First-principles data

ZrSr<sub>6</sub>O<sub>8</sub> [Fm-3m] | SevenNet-l3i5 (machine-learned potential) | G<sub>Hill</sub>: 53.14 GPa | Young's modulus (Voigt–Reuss–Hill average): 132.6 GPa | elastic stiffness c11: 159.2 GPa | elastic stiffness c12: 51.82 GPa | elastic stiffness c44: 52.76 GPa | ν (Hill average): 0.248
HfRb<sub>4</sub>Te<sub>4</sub>(110) surface [I-42m], 5.2 Å film | DFT-HSE06 | computed lowest direct bandgap: 2.640 eV
Al<sub>3</sub>Cu<sub>2</sub>NiHf<sub>2</sub>Sc(010) surface [Amm2], 22.3 Å film | r2SCAN+rVV10 | average DOS within approximately ±0.2 eV of the Fermi level: 0.593 states/eV per atom
BaCaCdSb2 [Cmc21], Hg substituting for Cd, 1 in 6 | PBE0 | computed largest spacing between adjacent energy levels near the Fermi level: 1.401 eV | computed energy separation between the highest filled and lowest empty states: 1.401 eV
Zn<sub>3</sub>Ag<sub>2</sub>Au<sub>6</sub> [C2/m], point defect Pt<sub>Ag</sub>, 1 in 6 | r2SCAN+SOC (remark: doubtful: it includes the strain energy of another functional's geometry) | substitutional energy: -0.31 eV
Mo<sub>9</sub>W(110) surface [P4/mmm], 4.4 Å film | DFT-PBEsol (remark: doubtful) | average DOS within approximately ±0.2 eV of the Fermi level: 0.869 states/eV per atom
CaCu2O3 [Pmmn], Pb substituting for Cu, 1 in 16 | DFT-PBEsol (remark: doubtful) | substitutional energy: 0.20 eV
C14 Cr<sub>2</sub>Ti, point defect Pt<sub>Cr</sub> (6-fold site), 1 in 24 | HSE12s | average DOS within approximately ±0.4 eV of the Fermi level: 0.482 states/eV per atom
Zn<sub>2</sub>BeSSe<sub>2</sub>(100) surface [Imm2], 3.8 Å film | sX-LDA | VBM depth below vacuum: 6.58 eV
hexagonal SrNiO3 [P63/mmc] | PBEsol+U | average electron effective mass: 1.30 m_0
Ti<sub>2</sub>Hf<sub>2</sub>Se<sub>7</sub>Te, free-standing 2D crystal | vdW-DF3-opt2 | average DOS within approximately ±0.4 eV of the Fermi level: 0.342 states/eV per atom
Au2Cu4Sn3Bi3 [P3m1], Zn substituting for Au (next to 6 Bi and 2 Cu), 1 in 6 | r2SCAN+SOC (remark: doubtful: it includes the strain energy of another functional's geometry) | substitutional energy: 0.22 eV
InFeB2O6 [R-3], Hg substituting for In, 1 in 7 | DFT-HSE06 (remark: not the ground state) | net spin magnetic moment per cell: 34 μ_B | largest single-site spin moment (m<sub>max</sub>): 4.250 μ_B
Ga<sub>2</sub>PtMg<sub>6</sub> [P31m] | DFT-PBEsol | a-axis length: 7.755 Å | cell parameter along the c axis: 3.273 Å
NiPt<sub>2</sub>Co<sub>2</sub>Fe<sub>11</sub> [Pmm2], point defect Ga<sub>Fe</sub> (site 5 of 7), 1 in 22 | DFT-r2SCAN | average DOS within approximately ±0.4 eV of the Fermi level: 0.601 states/eV per atom | spin polarisation near the Fermi level: -53.12 % | net spin magnetic moment per cell: 72.07 μ_B | largest single-site spin moment (m<sub>max</sub>): 3.153 μ_B
Ga<sub>5</sub>P<sub>2</sub>AsSb<sub>2</sub>(010) surface [Imm2], 8.1 Å film | DFT-PBEsol | specific surface energy: 0.63 J m⁻²